cubic YAl₃F₁₂ (Im3̄m) by MS2 (remark: doubtful: it includes the strain energy of another functional's geometry) => formation energy referenced to the Pm3̄m phases of YF₃ and AlF₃ 57.96 meV atom⁻¹